Calculated properties

Calculations on SrBiO$_{2}$I in Cmcm, #63 (600 K) with r2SCAN meta-GGA yield a cubic forces at classical thermal displacements percent of harmonic of 23, a four phonon percent of heat carrying phonons scattering of 19 and a tunnelling percent of conductivity of 11.